First-principles data

Q: What does rev-vdW-DF2 give for Cd2Bi2Se5 (No. 164)?
A: The softest optical mode frequency at q = 0 (negative if unstable) is 28.67 cm-1.

Q: What does EAM (force field) give for Fe8Co5Pd3 (Cmm2) (-3% biaxial strain in the (001) plane) (remark: doubtful: it relaxed to a cell whose proportions differ from the given one's by over 8%)?
A: The strain energy per atom is 25.38 meV/atom and the average in-plane stress (σ_xx + σ_yy)/2 (tensile > 0) is -12.15 GPa.

Task: estimate the revTPSS result for a sheet of ordered HfSe1.5S0.5 (+1.6% uniaxial strain along the shortest lattice vector, other dimensions fixed).
Answer: ionisation energy 5.7 eV

Task: estimate the MACE-MPA-0+D3(BJ) (machine-learned potential) result for LaSnAlTiO6 (F-43m) (-1% uniaxial strain along [111]).
Answer: volume per atom 11 Å^3/atom

Task: estimate the r2SCAN result for ordered Al0.25In0.75N (No. 8) (-0.75% biaxial strain parallel to (010)).
Answer: reciprocal of the direction-averaged inverse hole effective mass 0.329 m₀, strain energy per atom 1.499 meV/atom and average in-plane stress (σ_xx + σ_yy)/2 (tensile > 0) -2.063 GPa

Task: estimate the r2SCAN result for ordered In0.2Sc0.8N (No. 166) (remark: without LO-TO splitting).
Answer: ω_max(Γ) 660 cm-1

Q: What does rev-vdW-DF2 give for CrAlC (No. 166)?
A: The volume per atom is 10 Å^3/atom.

Q: What does PBEsol give for CuPt-ordered InP0.5As0.5?
A: The softest optical mode frequency at q = 0 (negative if unstable) is 46.10 cm-1.